{"formula": "Ti3NbMn4", "sg": "Pmmm", "xc": "r²SCAN", "elastic shear modulus [GPa]": 65.6, "Young's modulus of elasticity [GPa]": 167, "ν": 0.28, "volumetric mass density [g/cm3]": 6.90, "K [GPa]": 125, "universal elastic anisotropy (A_U)": 0.59}
{"formula": "SrCa2Ag6", "sg": "P6/mmm", "xc": "r²SCAN", "interband contribution to ε_2 at 3 eV": 3.8, "interband contribution to ε_2 at 5 eV": 3.7}